Simulation summary

Within DFT (r2SCAN), V4Co3SrO12 (Im-3, no. 204) (same cell size and shape as CaCo3V4O12) is found to have a mean distance to the nearest neighbour of 1.974 Å and a mean distance from the Sr site to its 12 nearest neighbours of 2.614 Å.